Computed values

formula; space group; case; functional; remark; result
Ru48Mo12N40 in amorphous form; -; melt-quenched; r²SCAN on PBEsol geometries; "some light atoms bonded to each other; not fully relaxed; a learned potential made the glass"; "rough share of the projected density of states at the Fermi level (on Ru) 78 %; rough share of the projected density of states at the Fermi level (on Mo) 14 %; rough share of the projected density of states at the Fermi level (on N) 7 %"
cubic Rh; Fm-3m; V randomly substituted for Rh, 2.9 per 100 lattice sites; r²SCAN on PBEsol geometries; -; "rough share of the projected density of states at the Fermi level (on Rh) 98 %; rough share of the projected density of states at the Fermi level (on V) 2 %"
ZrN; Fm-3m; randomly placed Ti atoms on Zr sites, 12.0 per 100 lattice sites, or 24% of the Zr sites; r²SCAN on PBEsol geometries; -; "rough share of the projected density of states at the Fermi level (on Zr) 47 %; rough share of the projected density of states at the Fermi level (on N) 15 %; rough share of the projected density of states at the Fermi level (on Ti) 38 %"